[r2SCAN+rVV10] CuHg2GaSe4 (I-4): E_form = -0.40 eV per atom